Calculated properties

With DFT-HSE06, we obtain for NbGa24B7N32 (space group P1) a volume per atom of 10.5 Å³ per atom.
Calculations on the (116) face of SnHg2S4 (space group I-4) with r²SCAN+rVV10 yield a surface energy γ of 0.49 J m⁻².
With DFT-PBEsol, we obtain for the (001) surface of Re5IrAl7 (space group I4mm) a surface energy γ of 1.80 J m⁻².
With DFT-r2SCAN, we obtain for Hf4PdAs2Te4 (space group P2/m) a B0 of 75 GPa.